First-principles data

a film of LiZnN(110) on SrTiO₃(110) was studied in r²SCAN+rVV10 with HSE06 band edges, where its barrier height for holes going from LiZnN to SrTiO₃ equals 2.22 eV and its barrier height for electrons going from SrTiO₃ to LiZnN equals 0.780 eV.
Within HSE06 with spin-orbit coupling, bismuth platinate pyrochlore is found to have a minimum direct gap minus fundamental gap from HSE06 with spin-orbit coupling of 0.10 eV and an E_g(HSE06) − E_g(HSE06+SOC) of 0.27 eV.
a Cu(110)/MgCl₂(0001) junction was studied in r²SCAN+rVV10, where its shortest interatomic distance across the interface equals 2.82 Å and its interface dipole potential equals 0.942 eV.
a ZrOS(110)/InP(110) junction was studied in r²SCAN+rVV10, where its ideal work of separation equals 1.34 J m⁻², its shortest interatomic distance across the interface equals 2.43 Å and its interface dipole potential equals -0.193 eV.
a cubic GeTe(100)/SrCaSi(100) junction was studied in r²SCAN+rVV10, where its ideal work of separation equals 1.13 J m⁻², its shortest interatomic distance across the interface equals 2.34 Å and its interface dipole potential equals 1.97 eV.
Within r²SCAN+rVV10, a LuRh₂(110)/Cu(100) junction, lattice match 4 is found to have an ideal work of separation of 3.57 J m⁻², a shortest interatomic distance across the interface of 2.43 Å and a ΔΦ (LuRh₂ relative to Cu) of -0.180 eV.
a Mo₃Al₂C(110)/Cu(110) junction, lattice match 2 was studied in r²SCAN+rVV10, where its ideal work of separation equals 3.59 J m⁻², its shortest interatomic distance across the interface equals 2.35 Å and its ΔΦ (Mo₃Al₂C relative to Cu) equals -0.346 eV.
the Mo₂C(101)/GaGeTe(0001) interface was studied in r²SCAN+rVV10 with HSE06 band edges (remark: this method failed a lab check: a barrier's change between two metals on one substrate), where its Φ_Bn equals 0.653 eV and its Φ_Bp equals 0.151 eV.